Computed values

C2ScTa (R-3m, No. 166)
functional: r²SCAN
crystal density: 8.87 g/cc
energy relative to competing phases: -38 meV per atom
energy of cohesion: 7.63 eV/atom
total density of states (TDOS) at E_F: 0.12 per eV per atom

MgAu4In (Cmmm)
functional: r²SCAN
crystal density: 14.03 g/cc
energy relative to competing phases: 36 meV per atom
energy of cohesion: 3.30 eV/atom
total density of states (TDOS) at E_F: 0.29 per eV per atom

Cu7Ge3 (C2/m, No. 12)
functional: r²SCAN
crystal density: 8.62 g/cc
energy relative to competing phases: 87 meV per atom
energy of cohesion: 3.80 eV/atom
total density of states (TDOS) at E_F: 0.29 per eV per atom

ScAl(BO3)2 (R-3)
functional: r²SCAN
crystal density: 3.53 g/cc
energy relative to competing phases: 2 meV per atom
energy of cohesion: 6.82 eV/atom

YMgSn (I4/mmm)
functional: r²SCAN
crystal density: 5.02 g/cc
energy relative to competing phases: -66 meV per atom
energy of cohesion: 3.71 eV/atom
total density of states (TDOS) at E_F: 0.33 per eV per atom

chalcopyrite cadmium silicon phosphide
functional: r²SCAN
crystal density: 3.96 g/cc
energy relative to competing phases: -114 meV per atom
energy of cohesion: 3.42 eV/atom
experiment: density 4 g/cm³ (chalcopyrite)

Heusler LiNi2Ge (Fm-3m)
functional: r²SCAN
crystal density: 7.38 g/cc
energy relative to competing phases: 6 meV per atom
energy of cohesion: 4.01 eV/atom
total density of states (TDOS) at E_F: 0.59 per eV per atom

TiCr2 (Fd-3m)
functional: r²SCAN+rVV10
crystal density: 6.40 g/cc
energy relative to competing phases: 71 meV per atom
energy of cohesion: 4.07 eV/atom
total density of states (TDOS) at E_F: 0.46 per eV per atom

CaMnSnO4 (Pnma)
functional: r²SCAN+U
crystal density: 5.23 g/cc
energy relative to competing phases: 113 meV per atom

Cs2F6V (Cmcm, No. 63)
functional: r²SCAN+U
crystal density: 4.35 g/cc
energy relative to competing phases: -38 meV per atom

HfZnAl2 (P4/mmm)
functional: r²SCAN
crystal density: 7.56 g/cc
energy relative to competing phases: -11 meV per atom
energy of cohesion: 4.18 eV/atom
total density of states (TDOS) at E_F: 0.24 per eV per atom

Sc2CdN (Cmcm)
functional: r²SCAN
crystal density: 5.44 g/cc
energy relative to competing phases: 50 meV per atom
energy of cohesion: 4.69 eV/atom
total density of states (TDOS) at E_F: 0.49 per eV per atom

Ge2Si2Sm3 (Immm, No. 71)
functional: r²SCAN
crystal density: 6.97 g/cc
energy relative to competing phases: 10 meV per atom
total density of states (TDOS) at E_F: 0.28 per eV per atom

chalcopyrite zinc tin arsenide
functional: r²SCAN+rVV10
crystal density: 5.55 g/cc
energy relative to competing phases: -98 meV per atom
energy of cohesion: 3.07 eV/atom
experiment: density 5.53 g/cm³ (chalcopyrite, pycnometric)

Cu9SrZn2 (I41/amd, No. 141)
functional: r²SCAN
crystal density: 7.80 g/cc
energy relative to competing phases: 29 meV per atom
energy of cohesion: 3.37 eV/atom
total density of states (TDOS) at E_F: 0.32 per eV per atom

Ge2Se (Cmcm)
functional: r²SCAN+D4
crystal density: 5.00 g/cc
energy relative to competing phases: 40 meV per atom
total density of states (TDOS) at E_F: 0.021 per eV per atom